Simulation summary

hydroxylated α-cristobalite SiO₂(101) with 4.9 single silanols per nm², reaction O-Cu(hfac)* + N2H4 → O-Cu(NHNH2)* + Hhfac (co-reactant's ligand exchange; following O-H* + Cu(hfac)2 → O-Cu(hfac)* + Hhfac; the grafted Cu is bonded to one O of the surface), 1.63 nm² slab cell | r²SCAN+rVV10 | transition-state interatomic distance of the Cu–N bond made in the reaction: 1.89 Å | TS bond distance H-O, shorter of the two bonds formed in the reaction: 1.06 Å | TS bond distance H-O, longer of the two bonds formed in the reaction: 1.07 Å | transition-state interatomic distance of the N–H bond broken in the reaction: 1.50 Å | transition-state interatomic distance of the O–H bond broken in the reaction: 1.42 Å | transition-state interatomic distance of the Cu–O bond broken in the reaction, smaller of two values: 1.92 Å